Computed values

r²SCAN+rVV10 gives alpha-As4S4 a shear modulus G of 9 GPa and an elastic modulus of 22 GPa.
r²SCAN+rVV10 gives MgAl2S4 [I-4] a density of 2.25 g/cm3, a decomposition energy (negative if stable) of 22 meV atom⁻¹ and an atomization energy per atom of 4.48 eV atom⁻¹.
DFT-HSE06 gives Rb2LiCl3 [Cmcm] a theoretical direct gap Eg^dir of 6.58 eV.
DFT-r2SCAN gives Mn5Al [Cmmm] (remark: the magnetic order is undecided) a net magnetization of 0.33 μB/atom.
r²SCAN+rVV10 predicts that cubic La3SnI3 [I4_132] has a density of 5.65 g/cm3, a decomposition energy (negative if stable) of -30 meV atom⁻¹, an atomization energy per atom of 4.33 eV atom⁻¹ and a DOS at the Fermi level of 0.44 per eV per atom.
DFT-r2SCAN gives TaIr2Zn [I4/mmm] a net magnetization of 0.00 μB/atom.
DFT-r2SCAN gives rhombohedral Li2Mg3Si2 (01-12) [R-3m] an E_surf of 0.68 J m⁻².
DFT-HSE06 gives monoclinic Bi4Mn3ScO12 [C2] a theoretical electronic band gap of 2.58 eV.